Calculated properties

compound	system	functional	remark	desorption energy (E$_{des}$) of the etch product [eV]
unmodified (10$\bar{1}$0) surface of B4-type (wurtzite) ZnO	reaction Zn(Me2amd)2* + 2 H* (on O) → Zn vacancy holding 2 H + Zn(Me2amd)2(g) (Me2amd = N,N'-dimethylacetamidinate) at a top Zn atom (originally bonded to 3 O), 1.34 nm^2 surface supercell	ωB97M-V//r²SCAN+rVV10	not checked against measurements; a state may be metastable; crowded by its periodic images	4.27